crystal & symmetry & system & method & density of states within about 0.4 eV of the Fermi energy [states/eV per atom] \\
\hline
Si4Ge3Sn & P3m1 & Al substituting for Si (next to 4 Si), 6.25% Al & rev-vdW-DF2 & 0.096 \\
pyrite PdSe2 & - & - & WC & 0.567 \\